DFT results

When NbPd$_{2}$ (Immm) is calculated with HSE, the mean density of states in a window of roughly ±0.4 eV centred on E$_{F}$ is 0.507 states/eV per atom.
We ran GGA-PBEsol on the (11$\bar{2}$0) Fe$_{3}$CoNi surface (R3m) (6.1 Å thick film) (remark: not the ground state) and found that its workfunction is 4.29 eV.
When V$_{2}$Co (I4/mcm) is calculated with MACE-MPA-0 (machine-learned potential), the cell volume per atom is 12.5 Å3/atom.
When the (11$\bar{2}$0) MgGa surface (P$\bar{6}$m2) (7.9 Å thick film) is calculated with HSE12, the calculated bandgap energy is 0.00 eV.